Relaxed structures from a DFT study of RuF5 adsorbed on Ru(0001) precovered with 7.9 NH per nm²

They can include metastable forms and reference structures, such as a clean host or a free molecule. Learned potentials proposed many of the starting structures, and made any amorphous part.

A slab (F5H8N8Ru65), relaxed in rev-vdW-DF2 with the first 32 atoms held:
86
Lattice="10.8425 0 0 -5.4212 9.3898 0 0 0 22.5" pbc="T T F"
Ru 0 1.565 6
Ru 2.711 1.565 6
Ru 5.421 1.565 6
Ru 8.132 1.565 6
Ru -1.355 3.912 6
Ru 1.355 3.912 6
Ru 4.066 3.912 6
Ru 6.777 3.912 6
Ru -2.711 6.26 6
Ru 0 6.26 6
Ru 2.711 6.26 6
Ru 5.421 6.26 6
Ru -4.066 8.607 6
Ru -1.355 8.607 6
Ru 1.355 8.607 6
Ru 4.066 8.607 6
Ru 1.355 0.783 8.138
Ru 4.066 0.783 8.138
Ru 6.777 0.783 8.138
Ru 9.487 0.783 8.138
Ru 0 3.13 8.138
Ru 2.711 3.13 8.138
Ru 5.421 3.13 8.138
Ru 8.132 3.13 8.138
Ru -1.355 5.477 8.138
Ru 1.355 5.477 8.138
Ru 4.066 5.477 8.138
Ru 6.777 5.477 8.138
Ru -2.711 7.825 8.138
Ru 0 7.825 8.138
Ru 2.711 7.825 8.138
Ru 5.421 7.825 8.138
Ru 2.71 1.541 10.24
Ru 8.113 1.54 10.248
Ru 0.018 1.555 10.238
Ru -1.343 3.941 10.247
Ru -4.046 8.62 10.24
Ru 5.426 1.554 10.32
Ru 1.364 3.913 10.257
Ru 4.08 3.91 10.255
Ru 6.769 3.917 10.268
Ru 5.43 6.249 10.255
Ru -2.698 6.262 10.319
Ru -0.021 6.283 10.262
Ru 2.713 6.259 10.262
Ru -1.339 8.598 10.272
Ru 1.324 8.614 10.262
Ru 4.07 8.601 10.257
Ru 9.5 0.845 12.309
Ru -0.047 3.088 12.308
Ru 8.156 3.116 12.258
Ru 4.058 0.82 12.446
Ru 5.416 3.115 12.402
Ru 2.74 3.197 12.404
Ru 1.388 5.402 12.442
Ru 6.787 5.489 12.402
Ru -2.747 7.814 12.445
Ru 2.792 7.835 12.442
Ru 5.378 7.767 12.404
Ru 6.817 0.873 12.481
Ru -1.414 5.397 12.48
Ru 3.984 5.525 12.487
Ru 0.009 7.82 12.527
Ru 1.297 0.817 12.604
N 0.006 6.144 13.62
N 1.458 8.66 13.62
N -0.197 1.68 13.716
N 2.775 1.686 13.688
N -4.139 8.493 13.688
N -1.383 8.624 13.672
N 2.701 4.645 13.757
N 4.104 7.077 13.757
Ru 7.03 3.767 14.436
F 7.258 1.711 14.488
F 5.124 3.183 14.547
F -1.917 4.596 14.488
F 6.584 5.709 14.546
H -0.114 6.046 14.638
H 1.483 8.813 14.638
H -0.284 1.729 14.739
H 2.848 1.76 14.711
H -4.168 8.392 14.711
H -1.415 8.641 14.7
H 2.76 4.598 14.781
H 4.173 7.05 14.781
F 7.233 3.65 16.337

A slab (F5H8N8Ru65), relaxed in rev-vdW-DF2 with the first 32 atoms held:
86
Lattice="10.8425 0 0 -5.4212 9.3898 0 0 0 22.5" pbc="T T F"
Ru 0 1.565 6
Ru 2.711 1.565 6
Ru 5.421 1.565 6
Ru 8.132 1.565 6
Ru -1.355 3.912 6
Ru 1.355 3.912 6
Ru 4.066 3.912 6
Ru 6.777 3.912 6
Ru -2.711 6.26 6
Ru 0 6.26 6
Ru 2.711 6.26 6
Ru 5.421 6.26 6
Ru -4.066 8.607 6
Ru -1.355 8.607 6
Ru 1.355 8.607 6
Ru 4.066 8.607 6
Ru 1.355 0.783 8.138
Ru 4.066 0.783 8.138
Ru 6.777 0.783 8.138
Ru 9.487 0.783 8.138
Ru 0 3.13 8.138
Ru 2.711 3.13 8.138
Ru 5.421 3.13 8.138
Ru 8.132 3.13 8.138
Ru -1.355 5.477 8.138
Ru 1.355 5.477 8.138
Ru 4.066 5.477 8.138
Ru 6.777 5.477 8.138
Ru -2.711 7.825 8.138
Ru 0 7.825 8.138
Ru 2.711 7.825 8.138
Ru 5.421 7.825 8.138
Ru 8.115 1.544 10.245
Ru 0.011 1.558 10.246
Ru 1.369 3.908 10.231
Ru 2.707 6.256 10.25
Ru -4.041 8.614 10.238
Ru 2.702 1.573 10.259
Ru 5.437 1.558 10.313
Ru -1.33 3.933 10.276
Ru 4.071 3.895 10.27
Ru 6.781 3.912 10.264
Ru 5.432 6.249 10.259
Ru -2.705 6.269 10.32
Ru -0.008 6.286 10.274
Ru -1.343 8.593 10.265
Ru 1.332 8.625 10.254
Ru 4.065 8.604 10.264
Ru 9.5 0.843 12.306
Ru 8.162 3.113 12.269
Ru 4.041 5.542 12.328
Ru 4.062 0.818 12.435
Ru -0.036 3.095 12.433
Ru 5.384 3.13 12.397
Ru 2.737 3.155 12.419
Ru 1.367 5.453 12.401
Ru 6.782 5.491 12.407
Ru -2.753 7.812 12.445
Ru 2.793 7.789 12.435
Ru 5.367 7.755 12.432
Ru 6.829 0.878 12.48
Ru -1.438 5.42 12.486
Ru 0.016 7.845 12.505
Ru 1.302 0.776 12.628
N 1.369 3.93 13.638
N -0.008 6.21 13.601
N 1.476 8.659 13.612
N -0.216 1.591 13.742
N 2.809 1.651 13.705
N -4.139 8.459 13.71
N -1.376 8.625 13.658
N 4.071 6.956 13.752
Ru 7.039 3.779 14.441
F 7.257 1.718 14.48
F 5.137 3.192 14.536
F -1.912 4.637 14.5
F 6.587 5.717 14.55
H -0.116 6.112 14.62
H 1.492 8.797 14.632
H 2.904 1.719 14.726
H 1.348 3.904 14.664
H -4.152 8.353 14.732
H -1.393 8.641 14.685
H -0.287 1.64 14.766
H 4.139 6.936 14.776
F 7.261 3.646 16.338

A slab (H8N8Ru64), relaxed in rev-vdW-DF2 with the first 32 atoms held:
80
Lattice="10.8425 0 0 -5.4212 9.3898 0 0 0 22.5" pbc="T T F"
Ru 0 1.565 6
Ru 2.711 1.565 6
Ru 5.421 1.565 6
Ru 8.132 1.565 6
Ru -1.355 3.912 6
Ru 1.355 3.912 6
Ru 4.066 3.912 6
Ru 6.777 3.912 6
Ru -2.711 6.26 6
Ru 0 6.26 6
Ru 2.711 6.26 6
Ru 5.421 6.26 6
Ru -4.066 8.607 6
Ru -1.355 8.607 6
Ru 1.355 8.607 6
Ru 4.066 8.607 6
Ru 1.355 0.783 8.138
Ru 4.066 0.783 8.138
Ru 6.777 0.783 8.138
Ru 9.487 0.783 8.138
Ru 0 3.13 8.138
Ru 2.711 3.13 8.138
Ru 5.421 3.13 8.138
Ru 8.132 3.13 8.138
Ru -1.355 5.477 8.138
Ru 1.355 5.477 8.138
Ru 4.066 5.477 8.138
Ru 6.777 5.477 8.138
Ru -2.711 7.825 8.138
Ru 0 7.825 8.138
Ru 2.711 7.825 8.138
Ru 5.421 7.825 8.138
Ru 4.07 3.913 10.248
Ru -0.015 6.274 10.243
Ru 5.423 6.257 10.248
Ru 1.336 8.613 10.242
Ru 2.701 1.539 10.252
Ru 0.018 1.555 10.254
Ru 5.416 1.561 10.278
Ru 8.119 1.556 10.252
Ru -1.354 3.928 10.252
Ru 1.368 3.915 10.274
Ru 6.767 3.918 10.26
Ru -2.71 6.267 10.278
Ru 2.71 6.26 10.274
Ru -4.048 8.629 10.252
Ru -1.34 8.599 10.265
Ru 4.07 8.596 10.274
Ru 9.47 0.834 12.342
Ru -0.053 3.12 12.341
Ru 5.497 3.128 12.321
Ru 8.093 3.153 12.307
Ru 6.816 5.413 12.32
Ru 6.795 0.841 12.38
Ru 2.748 3.206 12.431
Ru -1.397 5.433 12.38
Ru 5.374 7.755 12.431
Ru 4.086 0.821 12.455
Ru 1.372 5.405 12.464
Ru -2.734 7.789 12.455
Ru 0.027 7.809 12.547
Ru 2.781 7.847 12.464
Ru 1.307 0.811 12.576
Ru 4.039 5.494 12.553
N -0.173 1.666 13.704
N 2.776 1.675 13.684
N -0.041 6.109 13.674
N -4.129 8.497 13.684
N -1.373 8.618 13.673
N 1.465 8.718 13.675
N 2.683 4.654 13.784
N 4.087 7.088 13.784
H -0.207 1.685 14.73
H 2.794 1.712 14.71
H -0.043 6.088 14.701
H -4.153 8.463 14.71
H -1.402 8.633 14.7
H 1.481 8.73 14.701
H 2.672 4.618 14.81
H 4.112 7.117 14.81
